Computed values

Crystal & Space group & Case & Theory & Computed bandgap energy [eV] \\
\hline
Ca$_3$Al$_2$O$_6$ & I4/mmm, no. 139 & at 6 gigapascals & PBEsol0 & 5.1 \\
InSnI$_2$Br & Cm, no. 8 & - & PBEsol & 1.2 \\